DFT results

r2SCAN predicts that AsGa (F-43m, No. 216) (under uniaxial strain perpendicular to (100), in-plane lattice parameters fixed) has a length of the most stretched Ga–As bond at 0% tensile strain of 2.455 Å, a length of the most stretched Ga–As bond at 1.2% tensile strain of 2.465 Å, a length of the most stretched Ga–As bond at 3% tensile strain of 2.480 Å, a length of the most stretched Ga–As bond at 6% tensile strain of 2.505 Å, a length of the most stretched Ga–As bond at 9% tensile strain of 2.531 Å and a length of the most stretched Ga–As bond at 12% tensile strain of 2.557 Å.